DFT results

The (Ti_Zr + F_O) complex in monoclinic ZrO2 (P21/c, monoclinic) (charge -1, spin 1, on the O site with 3 Zr at a mean 2.09 Å, about C1 symmetry, nucleus: O with 3 Zr at 2.12 to 2.20 Å and 1 Ti at 2.29 Å, 2.29 Å from the atom with the most spin) was studied in DD-PBE0 on HSE06 geometries (remark: the sign means little, as η is near 1), where its e²qQ/h for ¹⁷O equals -0.72 MHz.

Within r2SCAN on HSE06 geometries, Rh on Hf's site in monoclinic HfO2 (P21/c) (charge 0, spin 1/2, about C1 symmetry, nucleus: O with 3 Hf at 2.08 to 2.13 Å, 2.67 Å from the atom with the most spin) is found to have an e²qQ/h for ¹⁷O of 0.79 MHz and an atomic spin population (Voronoi partitioning) of 0.075 electrons.